Calculated properties

- Ruddlesden-Popper Ba2SnO4 [I4/mmm], +3% biaxial strain in the (001) plane: HSE06@PBE calculated direct gap Eg,dir 4.468 eV
- Hf1 O6 Sr2 Zr1 [Pmm2], at 12 GPa: LDA conduction-band effective mass 0.52 m_0
- Ba2FeTaO6 [P4/mmm]: GGA-PBE (remark: doubtful: it includes the strain energy of another functional's geometry) E_f -2.50 eV/atom
- Bi1 O6 Ru1 V2 [R3]: PET-OMat-S (machine-learned potential) (remark: not the ground state) frequency of the lowest Γ-point optical mode (negative values denote imaginary frequencies) 106.1 1/cm